Calculated properties

1. the aqueous reaction CH3COOH + Ga(OH)2(NHGa(OH)2(H2O))(H2O) → Ga(OH)2(OC(O)(CH3))(H2O) + Ga(OH)2(NH2)(H2O), undissociated molecules at 1 mol/L in pure water, no explicit solvent: r²SCAN-D4/SMD//B3LYP-D4 (remark: checked against only a few measurements) Gibbs energy of reaction at 25 °C -26.6 kJ/mol
2. P21/c-phase Hf0.5Zr0.5O2 with 12.5% of cation sites La, 6.25% of cation sites Ti and 3.12% of O sites vacant to compensate charge, fully relaxed Hf13Zr13La4Ti2O62 supercell, one special quasi-random structure: DFT-r2SCAN (remark: not checked against measurements) energy relative to the polar Pca21 phase -12.5 meV per formula unit
3. low-density a-InGaZnO4 (ρ = 5.53 g/cm³), Zn atom (neighbours O at 1.89 and 1.98 Å; H at 1.69 and 1.73 Å; nearest metal Zn at 2.95 Å; 1.69 Å from the defect) at an O vacancy holding two H (charge 0; as two H on metals; the missing O was bonded to 1 Ga and 2 Zn; nearest metals Zn at 1.7 Å, Ga at 2.2 Å, Zn at 2.6 Å, Zn at 3.3 Å and Ga at 3.7 Å): HSE06 on r²SCAN geometries (remark: such values missed their lab check; a learned potential made the glass; includes a lasting rearrangement of the glass) quadrupole coupling C_Q of ⁶⁷Zn 16.7 MHz, field-gradient asymmetry η 0.59
4. GaN (P63mc) with Te on 1.39% of the N sites (6.1×10²⁰ cm⁻³), periodic array of neutral dopants, at the undoped r2SCAN lattice, no spin-orbit coupling: DFT-r2SCAN (remark: the same calculation in HSE06 missed its lab check) rise of the absorption edge (undoped host with as many electrons in rigid bands) 1.088 eV, optical effective mass (undoped host with as many electrons in rigid bands) 0.370 m_e, unscreened plasma energy (undoped host with as many electrons in rigid bands) 1.51 eV
5. antipolar Pbca-ZrO2 with 18.8% of the host cations replaced by bismuth and 4.69% of the oxygen sites left vacant to compensate, fully relaxed Zr26Bi6O61 supercell, one special quasi-random structure: r²SCAN+rVV10 (remark: not checked against measurements; a more distorted form of the stress-free polar phase is lower) energy relative to the polar Pca21 phase -0.5 meV per formula unit
6. Hdmap adsorbed on Cu(111), Hdmap: 1-dimethylamino-2-propanol: rev-vdW-DF2 shortest bond from adsorbate N to surface Cu 2.28 Å, C-C bond length within the adsorbate 1.52 Å, C-O bond length within the adsorbate 1.43 Å, longest C-N bond length within the adsorbate 1.49 Å
7. aqueous C6H7NO6²⁻, singlet, protonated at amine N; ligand, in any protonation state: nitrilotriacetate: B3LYP-D4/C-PCM with no outer waters highest harmonic wavenumber 3300 cm-1
8. amorphous TiO2 with 4.1 OH per nm², carrying the product of O-H* + MoF6 → O-MoF5* + HF (with that O pulled off the surface in the product's settled form), reaction MoOF5* + H2 → MoHOF4* + HF, 1.46 nm² cell, gas at 10 Pa: transition-state theory on HSE06-D3(BJ)//r²SCAN+rVV10 (remark: not checked against measurements; one patch of a glass that a learned potential made; the precursor's own reaction is doubtful; the reference surface relaxed to a lower form; the surface rearranged as it relaxed) log10 of the reverse rate constant in s⁻¹ (250 °C) 7.8, log10 of the reaction probability per collision (250 °C) -17.8
9. C [Fd-3m], migration of the potassium interstitial, path: the lowest for long-range travel, charge +1: DD-r²SCAN (remark: the same calculation in r2SCAN missed its lab check) migration volume (positive if pressure raises the barrier) 2.0 Å³, slope of the migration barrier with tensile biaxial strain in the (001) plane (minimum over orientations) -170 meV/%, slope of the migration barrier with tensile biaxial strain in the (001) plane (maximum over orientations) 21 meV/%, slope of the migration barrier with tensile strain under uniaxial stress along [110] (minimum over orientations) -468 meV/%, slope of the migration barrier with tensile strain under uniaxial stress along [110] (maximum over orientations) 300 meV/%
10. P42/nmc tetragonal Hf0.5Zr0.5O2, Ca on 6.25% of cation sites, compensating O vacancies on 3.12% of O sites, coherent with the (111) plane of the polar phase at -2% biaxial strain, in its own most stable orientation, one SQS supercell (Hf15Zr15Ca2O62): r²SCAN+rVV10 (remark: not checked against measurements; the tetragonal cell is distorted, and is tetragonal only on average) shortest edge of the pseudocubic cell 5.082 Å, middle edge of the pseudocubic cell 5.108 Å, longest edge of the pseudocubic cell 5.133 Å
11. OH-terminated α-cristobalite SiO2(101) bearing 4.9 single Si–OH groups per square nanometer, Si atom (in Cl2H2NSi; bonded to N and 2 Cl, and to O of the surface) of the adsorbed product of the step O-SiCl3* + NH3 → O-SiCl2(NH2)* + HCl (earlier: SiCl4 binds at O-H and loses Cl as HCl), adsorbed at an areal density of 0.61/nm²: r²SCAN ΔSCF on r²SCAN+rVV10 geometries (remark: its lab check passed, but had no case like this; the product may have lower forms) core-level Si 2p3/2 binding energy (from the vacuum level of the adsorbate-free surface, calibrated to one measured line) 108.98 eV, core-level Si 2p3/2 binding-energy shift (relative to the substrate's own line) 0.34 eV, initial-state part of the Si 2p3/2 shift (relative to the substrate's own line) 0.56 eV, final-state (screening) part of the Si 2p3/2 shift (relative to the substrate's own line) -0.22 eV
12. the gas-phase dissociation ZrCp(OH)⁺ → Zr(OH) + Cp⁺: ωB97M-V//ωB97X-D3(BJ) (remark: not checked against measurements) dissociation energy at 0 K 7.15 eV
13. the reaction cyclo[CH(O)CH2CH2CHCHCH]* + O* → cyclo[CCHCH(O)CH2CH2CH]* + OH* on W(110): rev-vdW-DF2 C-H distance in the transition state (breaking bond) 1.62 Å, H-O distance in the transition state (forming bond) 1.25 Å, magnitude of the transition state's imaginary frequency (rigid slab) 1494 cm-1, net Bader charge on the adsorbate in the transition state -2.46 e, zero-point correction to the forward barrier -0.13 eV
14. gas-phase dissociative electron attachment e⁻ + ZrCp(NMe2)2 → ZrCp(NMe2) + NMe2⁻: B2GP-PLYP-D3(BJ)//ωB97X-D3(BJ) (remark: not checked against measurements) thermochemical threshold energy at 0 K 3.48 eV
15. 4H-SiC [P6_3mc], interstitial boron atom, 4H, q = +1, without phonon-carrier scattering, n_def = 1×10²⁰ cm⁻³: PBEsol (partly with r²SCAN force constants) + T-matrix and Boltzmann transport (remark: the same calculation in r2SCAN missed its lab check on dopants that give free carriers; the defect's scattering is probably a little low; from a small supercell, whose images affect the defect strongly) mean phonon-defect scattering rate from the force-constant change alone (2 THz) 0.062 ns⁻¹, mean phonon-defect scattering rate from the force-constant change alone (3 THz) 0.40 ns⁻¹, mean phonon-defect scattering rate from the force-constant change alone (4 THz) 1.9 ns⁻¹, mean phonon-defect scattering rate from the force-constant change alone (6 THz) 52 ns⁻¹, mean phonon-defect scattering rate from the force-constant change alone (8 THz) 94 ns⁻¹, mean phonon-defect scattering rate from the force-constant change alone (12 THz) 78 ns⁻¹
16. gas-phase dissociative ionization e⁻ + Sc(OMe) → Sc⁺ + OCH3 + 2 e⁻: CCSD(T)//ωB97X-D3(BJ) (remark: not checked against measurements; spin-contaminated) thermochemical threshold energy at 0 K 11.32 eV